Formula & Space group & Case & Theory & Remark & Result & measured \\
\hline
SrAs & P-62m & - & r2SCAN and r2SCAN+rVV10 & - & electronic dielectric constant 7.36; ε0 − ε∞ 4.06; n 2.71; optical anisotropy Δn 0.714; optical reflectivity at photon energies below Eg 0.213; electronic polarizability αe 9.90 Å³ per formula unit & - \\
AgInGeTe4 & I-4 & p-type transport & HSE06 + spin-orbit coupling & - & (S²σ/τ)_max at T = 300 K 5.5 ×10¹⁰ W/(m K² s); (S²σ/τ)_max at T = 600 K 18 ×10¹⁰ W/(m K² s); (S²σ/τ)_max at T = 900 K 35 ×10¹⁰ W/(m K² s) & - \\
BaCuTeO6 & P312 & - & r²SCAN & without LO-TO splitting & highest phonon wavenumber at q = 0 (without LO–TO splitting) 695 cm⁻¹ & - \\
YScSe3 & R3 & - & r2SCAN+rVV10 & - & average on-site IFC (Y) 129 N/m; average on-site IFC (Sc) 113 N/m; average on-site IFC (Se) 101 N/m & - \\
Sr3CuPtO6 & C2/c & for T = 300 K & r²SCAN & - & lattice contribution to the thermal conductivity parallel to a 5.4 W m-1 K-1; b-axis lattice thermal conductivity 3.9 W m-1 K-1; phonon thermal conductivity parallel to c 6.0 W m-1 K-1 & - \\
Mg2Cr3VS8 & R-3m & - & r²SCAN & - & rms vibrational amplitude of magnesium along a single axis at T = 298 K 0.095 Å; rms vibrational amplitude of chromium along a single axis at T = 298 K 0.081 Å; rms vibrational amplitude of vanadium along a single axis at T = 298 K 0.087 Å; rms vibrational amplitude of sulfur along a single axis at T = 298 K 0.088 Å & - \\
BiAlTeO6 & P312 & - & r²SCAN & - & αe 2.30; Eb (electron polaron) 136 meV; effective mass of the electron polaron 0.95 mₑ; αh 2.39; hole polaron stabilization energy 142 meV; m_pol (holes) 1.1 mₑ & - \\
YPO4·2H2O & C2/c & - & r2SCAN+rVV10 & - & distance to the convex hull 10 meV per atom; energy of cohesion 5.06 eV atom⁻¹; calculated density 3.21 g cm⁻³ & density 3.17 g/cm³ (weinschenkite, single crystal) \\